DFT results

r2SCAN gives Ga_Si-P_Si in 4H-SiC (4H, Q = 0, Si–C bonds of 1.89–1.90 Å (4 bonds) at one Si site and 1.88–1.89 Å (4 bonds) at the other) (remark: such values missed their lab check) an initial-state Si 2p BE shift vs. pristine bulk (one atom at 4.1 Å from the defect center, lower-valued of 2 distinct environments there) of -0.22 eV, a Si 2p BE(defective) − BE(pristine), initial state only, 2-atom mean for the higher-valued of 2 kinds of site at 4.1 Å from the defect centre of 0.19 eV and an initial-state Si 2p core-level binding energy shift relative to the pristine crystal for an atom 4.5 Å from the defect center of -0.22 eV.